compound & symmetry & case & theory & result \\
\hline
Ta2GaC MAX phase & P63/mmc & Sc substituting for Ta, 1 in 16 & DFT-HSE06 & density of states within about 0.4 eV of the Fermi level 0.277 states/eV per atom \\
Co2Si & Pnma & Pd substituting for Co (site 2 of 2), 1 in 16 & HSEsol & density of states within about 0.4 eV of the Fermi level 0.283 states/eV per atom; spin polarisation near the Fermi level -17.95 %; net spin moment of the cell 14.02 μB; largest spin moment on one atom 1.558 μB \\